Formula  System  Theory  Remark  Harmonic frequency ω of the band's lowest-frequency mode [cm⁻¹]  Highest harmonic frequency in the band [cm⁻¹]  Harmonic IR band position for out-of-plane polarization [cm⁻¹]  Harmonic wavenumber ν̃ probed by an in-plane electric field [cm⁻¹]
α-cristobalite SiO2(101) with 4.9 single silanols per nm²  band of the antisymmetric deformation of CH3 bonded to N (12 modes per cell) at the reacting site after the step Ge-O-H* + Hf(NMe2)4 → Ge-O-Hf(NMe2)3* + HNMe2 (earlier: GeCl4 binds at O-H and loses Cl as HCl, then H2O replaces the grafted group's Cl with OH, releasing HCl (three times)), 1.6 nm² cell  r2SCAN+rVV10  such values missed their lab check in r2SCAN+rVV10; the product may have lower forms  1446  1510  1472  1479
Ge(001)-2×1 with all other surface sites capped by H  band of the umbrella of GeH3 bonded to Ge (2 modes per cell) at the reacting site after the step Ge2H6(g) → GeH3* + GeH3* (at the two atoms of one dimer (bare Ge and bare Ge)), slab model with a cell area of 2.6 nm²  r2SCAN+rVV10  the product may have lower forms  756  772  772  756